(101)-oriented alpha-cristobalite SiO<sub>2</sub> with 4.9 Q3 Si-OH surface sites per nm², band of the O-H stretch of hydrogen-bonded OH bonded to Si (2 modes per cell) at the reacting site before the step B-O-H* + HfCl4 → B-O-HfCl3* + HCl (earlier: BCl3 binds at O-H and loses Cl as HCl, then H2O replaces the grafted group's Cl with OH, releasing HCl (twice)), 1.6 nm² cell; r2SCAN+rVV10; d<sub>avg</sub> of the bonds involved in the stretching mode: 0.972 Å; longitudinal Cartesian force constant between the bonded atoms: 44.3 eV/Å²; d(H···O): 1.84 Å